* Sc5HfN4 [C2/m], (100) surface, 6.7 Å film: DFT (PBEsol) density of states within about 0.2 eV of the Fermi level 0.649 states/eV per atom
* orthorhombic ordered Ga0.5Al0.5As0.5Sb0.5 [No. 25], (010) surface, slab thickness = 14.6 Å: WC calculated smallest direct gap 0.822 eV
* monoclinic Pt-Ag compound Pt7Ag4 [No. 12], (001) surface, slab thickness = 20.1 Å: DFT (PBEsol) surface energy 1.83 J/m2
* 4H-SiC [P63mc], Nb substituting for Si (site 1 of 2), 1 in 16: HSE06 hybrid DFT substitution energy 3.63 eV